DFT results

At the PBE+D3(BJ) level, orthorhombic CLi(010) (space group Immm) (d_slab = 7.2 Å) shows an electron affinity χ of 3.56 eV. According to r2SCAN, zinc blende Sn0.5Ge0.5(110) (H-terminated 8.6 Å slab) has an electron affinity χ of 3.62 eV. At the PBEsol level, the (010) surface of Al2GeSiO7 (space group Cm) (7.8 Å film) shows an electron affinity χ of 4.54 eV. At the PBE level, trigonal Cd2Te3Zn(11-20) (space group P3m1) (d_slab = 4.6 Å) shows an electron affinity χ of 3.40 eV. According to PBE, the (010) surface of CaF2 (space group Pnma) (7.3 Å film) has an electron affinity χ of 1.42 eV. According to HSE06@PBE, rhombohedral K4P2Zn(11-20) (space group R-3m) (d_slab = 8.5 Å) has an electron affinity χ of 2.34 eV. According to revPBE+U, zinc blende copper(I) bromide(110) (d_slab = 15.8 Å) (remark: doubtful: the cells may differ in a second way, such as a distortion that only some of them made, so their differences needn't come from the stated change) has an electron affinity χ of 3.98 eV. At the LAK level, tetragonal ordered Sn0.5Si0.5O2(100) (space group P-421m) (d_slab = 4.5 Å) shows an electron affinity χ of 4.80 eV. According to PBE, the (100) surface of tetragonal zirconium germanate (ZrGeO4) (space group I-4m2) (d_slab = 5.8 Å) has an electron affinity χ of 3.81 eV. At the r2SCAN level, orthorhombic ordered Ga0.5Al0.5As(100) (space group Pmn21) (d_slab = 12.2 Å) shows an electron affinity χ of 4.10 eV. At the PBE+D3(BJ) level, a nanosheet of monoclinic ordered In0.5Ga0.5Se (space group Cm) (3 ML) shows an electron affinity χ of 4.43 eV. At the PBE level, a thin film exposing the (10-10) face of gallium antimonide (GaSb) (t ≈ 11 Å, outermost Sb atoms replaced with P) shows an electron affinity χ of 4.49 eV. According to revPBE+D3(BJ), orthorhombic Ga2InN3(100) (space group Cmc21) (d_slab = 9.9 Å) has an electron affinity χ of 4.64 eV. At the optB88-vdW level, a thin film exposing the (10-10) face of zinc oxide (ZnO) (t ≈ 11 Å, outermost Zn atoms replaced with Cd) shows an electron affinity χ of 4.79 eV. At the HSEsol level, orthorhombic As3Ga2In(100) (space group Imm2) (d_slab = 6.1 Å) shows an electron affinity χ of 4.63 eV. At the PBEsol level, a (110) film of BPC2 (about 11 Å thick ({112} on the underlying tetragonal axes), with Ga for the outermost B) shows an electron affinity χ of 4.66 eV. According to PBE, a (100) film of SrCdGeTe4 (about 13 Å thick (on the ordered crystal's own axes), with Se for the outermost Te) has an electron affinity χ of 4.66 eV. At the HSE06@PBE level, a sheet of Ge4SSe2Te shows an electron affinity χ of 3.14 eV. At the PBEsol level, the (110) surface of Cs2RbI3 (space group I4/mmm) (11.3 Å film) shows an electron affinity χ of 1.59 eV. According to PBE, a sheet of WSTe (remark: doubtful) has an electron affinity χ of 4.48 eV. At the PW91 level, rhombohedral ordered InP0.5Sb0.5(11-20) (space group R3m) (d_slab = 8.8 Å) shows an electron affinity χ of 3.86 eV. At the r²SCAN+D3(BJ) level, a nanosheet of rhombohedral antimony telluride (Sb2Te3) (space group R-3m) (3 ML) shows an electron affinity χ of 4.24 eV. According to r2SCAN, trigonal CGe2Si2Sn(11-20) (space group P3m1) (d_slab = 3.8 Å) has an electron affinity χ of 4.31 eV. At the r2SCAN level, a thin film exposing the (110) face of aluminum arsenide (AlAs) (t ≈ 12 Å, outermost As atoms replaced with Sb) shows an electron affinity χ of 4.23 eV. At the r²SCAN+D3(BJ) level, a sheet of B4N3P (space group R-3m) (2 layers) shows an electron affinity χ of 2.92 eV. At the SCAN level, a nanosheet of SSe5W3 (remark: doubtful) shows an electron affinity χ of 3.44 eV. At the PBE+D3 level, trigonal CGa2O(11-20) (space group P3m1) (d_slab = 6.6 Å) shows an electron affinity χ of 5.12 eV. At the revTPSS level, a sheet of AlN shows an electron affinity χ of 2.22 eV. At the LDA level, the (11-20) surface of GaAlAsSb (space group P3m1) (8.3 Å film) shows an electron affinity χ of 4.22 eV. At the HSE06@PBE level, the (110) surface of tetragonal aluminum tantalate (AlTaO4) (space group I41md) (d_slab = 6.9 Å) shows an electron affinity χ of 3.78 eV. According to LAK, orthorhombic ordered Hf0.5Zr0.5O2(100) (space group Pmmn) (d_slab = 7.1 Å) has an electron affinity χ of 2.07 eV. At the PBE level, orthorhombic ORb(010) (space group Immm) (d_slab = 11.9 Å) shows an electron affinity χ of 1.46 eV.